Calculated properties

- Sr3Ir2Ga4 (C2/m), (010) surface, 4.5 Å film: DFT (PBEsol) DOS near E_F (about ±0.2 eV) 0.514 states/eV per atom
- Se₈Sn₂TaV (P1̄): MS-B86bl spin polarization P close to the Fermi level 31.16 %, largest atomic spin magnetic moment 1.745 μB
- F₆Rb₂Rh (P3̄m1): DFT (r2SCAN) largest atomic spin magnetic moment 0.651 μB
- CoNi₂ (P3̄m1): r²SCAN-L (remark: doubtful: it includes the strain energy of another functional's geometry) heat of formation 0.00 eV per atom
- EuHg (Pm3̄m): hybrid DFT (HSE06) magnetization M 3.55 μ_B/atom
- (010)-oriented ordered CdS₀.₆Se₀.₂Te₀.₂ surface (Imm2), d_slab = 6.4 Å: r²SCAN+D3(BJ)-ATM conduction band minimum below the vacuum level 3.98 eV
- BaZnTiSe4 (P4/nbm): r²SCAN+D3(BJ) average volume per atom 29.1 Å³ per atom
- F₄In₂Pb (I4/mmm), 2D sheet, 4 ML: rev-vdW-DF2 valence band maximum below the vacuum level 4.81 eV
- VIr2 (I41/amd), (101) surface, 11.2 Å film: DFT (PBEsol) vacuum work function 4.73 eV
- (010)-oriented AgInMgSe₃ surface (Cm), d_slab = 6.4 Å: optB88-vdW valence band maximum below the vacuum level 5.63 eV
- rock-salt cadmium monosulfide, Pd incorporated on the Cd sublattice (PdCd), 1 in every 27 substituted: MACE-MPA-0+D3(BJ) (machine-learned potential) substitution energy E_sub 1.31 eV
- Ga2SeS (Imm2), sheet, 1 layer: r²SCAN+D3(BJ) mean nearest-neighbor separation 2.362 Å, z_max − z_min of the atomic positions 4.834 Å, unit-cell parameter a 3.665 Å, unit-cell parameter b 6.336 Å
- YPt2In, (010) film, about 9 Å thick (on the ordered crystal's own axes), with Al for the outermost In: DFT (r2SCAN) DOS near E_F (about ±0.2 eV) 0.468 states/eV per atom
- TaSe₃ (tantalum triselenide) (P2₁/m), Sr incorporated on the Ta sublattice (SrTa) (site 1 of 2), 1 in every 12 substituted: hybrid DFT (HSE06) DOS near E_F (about ±0.4 eV) 0.100 states/eV per atom
- Ga₅RuU (P4/mmm): DFT (r2SCAN) DOS near E_F (about ±0.4 eV) 0.615 states/eV per atom, largest atomic spin magnetic moment 2.129 μB
- Lu2Si2O7 (C2/m), Hf substituting for Lu, 1 in 6: DFT (PBEsol) (remark: doubtful: differences from other cells or methods may come from unequal k-meshes, smearings or other settings) largest atomic spin magnetic moment 0.263 μB
- BaLaGe2 (Cmcm): PBEsol+D3(BJ) calculated bandgap energy 0.00 eV
- As₇Ga₂In₅ (P1), Te incorporated on the As sublattice (TeAs) (site 7 of 7), 1 in every 14 substituted: r²SCAN+D3(BJ)-ATM (remark: doubtful) substitution energy E_sub 0.63 eV
- Cu2CdSiS4 (Pmn21), Se substituting for S (site 1 of 3), 1 in 16: r²SCAN+D3(BJ) substitution energy E_sub 0.53 eV
- (110)-oriented CaCuO₂ surface (Cmmm), d_slab = 18.9 Å: DFT (r2SCAN) DOS near E_F (about ±0.2 eV) 0.424 states/eV per atom
- AgCdLaP₂ (P3m1), neutral Cd-on-P antisite defect (CdP) (next to 1 Ag, 3 Cd and 3 La), 30 atoms per supercell, pure elements as reference: hybrid DFT (HSE06) (remark: doubtful: it includes the strain energy of another functional's geometry) ΔE_f 3.26 eV
- (112̄0)-oriented Al₄CuTi₂ surface (R3m), d_slab = 5.6 Å: PET-MAD-S 1.6 (machine-learned potential) surface energy 1.42 J/m2
- O₄VW (Pbcn): hybrid DFT (HSE06) (remark: not the ground state) calculated bandgap energy 0.00 eV
- Al₃As₄B₃Sb₂ (P3m1), P incorporated on the As sublattice (PAs) (site 2 of 4), 1 in every 12 substituted: TPSS calculated energy gap between occupied and unoccupied states 0.000 eV
- ordered CuInS₁.₅Te₀.₅ (C2), Cd incorporated on the Cu sublattice (CdCu), 1 in every 8 substituted: r²SCAN+SOC calculated energy gap between occupied and unoccupied states 0.000 eV
- ordered Pb₃CdSe₀.₅Te₃.₅ (Pm), neutral Pb-on-Cd antisite defect (PbCd) (next to 6 Te), 32-atom supercell: GW (G0W0@r²SCAN) calculated largest energy gap near the Fermi level 1.032 eV, calculated energy gap between occupied and unoccupied states 1.032 eV
- ordered In₀.₁₂₅Ga₀.₂₅Al₀.₆₂₅N (Pmm2): SCAN calculated largest energy gap near the Fermi level 2.441 eV, calculated energy gap between occupied and unoccupied states 2.441 eV
- (001)-oriented Ag₂BaGeS₄ surface (I222), d_slab = 11.9 Å: HLE17 valence band maximum below the vacuum level 6.53 eV
- CuLaNiSi₂, film, in (100) orientation,, ca. 8 Å thick, in the ordered crystal's own setting: SOGGA DOS near E_F (about ±0.2 eV) 0.632 states/eV per atom
- Ni₈Si (I4/mmm), neutral Ni vacancy defect (VNi) (next to 11 Ni and 1 Si), nickel-rich, 27 atoms/cell: SevenNet-0 (machine-learned potential) ΔE_f 1.05 eV
- Cs2K2HgAs2 (R-3m), neutral Hg vacancy, 28-atom cell, from the pure elements: DFT (r2SCAN) ΔE_f 1.75 eV
- stannite Ag₂CdGeSe₄ (I4̄2m): r²SCAN+D3(BJ) calculated bandgap energy 0.31 eV